Computed values

- TaVTi2Se8 (P-1): r²SCAN+rVV10 D_calc 6.045 g/cm³, mean NN distance 2.546 angstrom, unit-cell parameter a 7.041 angstrom, lattice constant b 7.046 angstrom, cell length c 7.061 angstrom, mean Ti-site bond distance (CN = 6) 2.551 angstrom
- C4H2N2Se4 (P2_1/c), P = 4.5 GPa: rVV10 D_calc 3.944 g/cm³, mean NN distance 1.421 angstrom, average distance from the Se site to its first coordination shell 1.862 angstrom
- LiCoCl3 (Cmc2_1): r²SCAN+D3(BJ) D_calc 2.721 g/cm³, mean NN distance 2.282 angstrom, unit-cell parameter a 3.649 angstrom, lattice constant b 19.05 angstrom, cell length c 6.048 angstrom, mean Li-site bond distance (CN = 5) 2.499 angstrom
- Co2PtAl4 (R-3m), ordering with R-3m symmetry, 50% of pairs unlike: DFT-r2SCAN D_calc 7.330 g/cm³, mean NN distance 2.434 angstrom, unit-cell parameter a 4.079 angstrom, cell length c 39.70 angstrom
- Ti4WCo (Cmmm): DFT-r2SCAN D_calc 7.851 g/cm³, mean NN distance 2.635 angstrom, unit-cell parameter a 4.364 angstrom, lattice constant b 9.582 angstrom, cell length c 4.393 angstrom, mean W-site bond distance (CN = 8) 2.641 angstrom
- Hf3Pd2Al3 (P-62m): DFT-r2SCAN D_calc 9.433 g/cm³, mean NN distance 2.761 angstrom, unit-cell parameter a 7.127 angstrom, cell length c 3.319 angstrom, mean Al-site bond distance (CN = 12) 3.012 angstrom
- Sb4As2SeS2 (P-1), ordered variant in P-1: DFT-PBEsol D_calc 5.672 g/cm³, mean NN distance 2.696 angstrom, unit-cell parameter a 7.015 angstrom, lattice constant b 7.869 angstrom, cell length c 9.020 angstrom
- CsAuHgSe2 (Cmme): DFT-r2SCAN D_calc 7.100 g/cm³, mean NN distance 2.753 angstrom, unit-cell parameter a 6.929 angstrom, lattice constant b 13.98 angstrom, cell length c 6.646 angstrom, average distance from the Se site to its first coordination shell 2.424 angstrom
- HgZnSSe (R3m): DFT-PBEsol D_calc 6.555 g/cm³, mean NN distance 2.405 angstrom, unit-cell parameter a 4.072 angstrom, cell length c 19.95 angstrom, mean Hg-site bond distance (CN = 4) 2.559 angstrom
- Sr2Ca2Sn3GeN4 (Pm): DFT-PBEsol D_calc 5.446 g/cm³, mean NN distance 2.135 angstrom, unit-cell parameter a 7.683 angstrom, lattice constant b 3.815 angstrom, cell length c 7.699 angstrom, conventional-cell β 90.04 degrees
- V6W (R-3): DFT-r2SCAN D_calc 8.477 g/cm³, mean NN distance 2.563 angstrom, unit-cell parameter a 11.22 angstrom, cell length c 2.640 angstrom, mean V-site bond distance (CN = 14) 2.779 angstrom
- Hf4NiPd7Zn4 (P-43m): DFT-r2SCAN D_calc 11.72 g/cm³, mean NN distance 2.706 angstrom, unit-cell parameter a 6.317 angstrom, mean Zn-site bond distance (CN = 14) 2.917 angstrom
- Au2InSn (Pm), ordering with Pm symmetry, 0% of pairs unlike: DFT-r2SCAN D_calc 11.29 g/cm³, mean NN distance 2.819 angstrom
- Pt4Ni3PdAu4Al4 (I4mm): DFT-r2SCAN D_calc 14.13 g/cm³, mean NN distance 2.559 angstrom, unit-cell parameter a 5.739 angstrom, cell length c 13.97 angstrom, mean Al-site bond distance (CN = 12) 2.645 angstrom
- Ta3Hf4 (I4/mmm): DFT-PBEsol D_calc 15.12 g/cm³, mean NN distance 2.939 angstrom, unit-cell parameter a 3.572 angstrom, cell length c 21.63 angstrom, mean Hf-site bond distance (CN = 8) 2.973 angstrom
- ZnO2 (P42/mnm): DFT-r2SCAN D_calc 5.170 g/cm³, mean NN distance 1.921 angstrom, unit-cell parameter a 4.568 angstrom, cell length c 2.999 angstrom, shortest interatomic distance involving Zn 1.921 angstrom [measured: ZnO2 (Pa-3): density = 5.5 g/cm³ (298 K)]
- Cu3VSe4 (Imm2): DFT-PBEsol D_calc 5.804 g/cm³, mean NN distance 2.354 angstrom, unit-cell parameter a 7.521 angstrom, lattice constant b 7.796 angstrom, cell length c 10.88 angstrom, average distance from the Cu site to its first coordination shell 2.519 angstrom
- InAl3AsSb3 (Pmm2): DFT-PBEsol D_calc 4.581 g/cm³, mean NN distance 2.626 angstrom, unit-cell parameter a 4.337 angstrom, lattice constant b 4.338 angstrom, cell length c 12.25 angstrom, mean As-site bond distance (CN = 4) 2.536 angstrom
- MgIr2Sn2 (P4/nmm): DFT-r2SCAN (remark: doubtful) D_calc 10.50 g/cm³, mean NN distance 2.709 angstrom, unit-cell parameter a 4.246 angstrom
- MoIr5Si4 (P4/mmm): DFT-PBEsol D_calc 14.59 g/cm³, mean NN distance 2.570 angstrom, unit-cell parameter a 2.787 angstrom, cell length c 17.13 angstrom, average distance from the Ir site to its first coordination shell 2.666 angstrom
- SbAsTe3 (P2_1/m): DFT-r2SCAN D_calc 5.862 g/cm³, mean NN distance 2.850 angstrom, unit-cell parameter a 7.219 angstrom, lattice constant b 4.153 angstrom, cell length c 11.14 angstrom, conventional-cell β 100.5 degrees
- V3MnAl2C2 (P3m1): DFT-PBEsol D_calc 5.134 g/cm³, mean NN distance 2.153 angstrom, unit-cell parameter a 2.882 angstrom, cell length c 12.85 angstrom, mean Mn-site bond distance (CN = 3) 1.916 angstrom
- CoPt2PdSi4 (Pm): DFT-PBEsol D_calc 9.994 g/cm³, mean NN distance 2.351 angstrom, unit-cell parameter a 5.419 angstrom, lattice constant b 3.465 angstrom, cell length c 5.910 angstrom, conventional-cell β 90.45 degrees
- Sn8TeO7 (Cm): r²SCAN+rVV10 D_calc 5.482 g/cm³, mean NN distance 2.167 angstrom, unit-cell parameter a 9.823 angstrom, lattice constant b 6.763 angstrom, cell length c 11.18 angstrom, conventional-cell β 104.0 degrees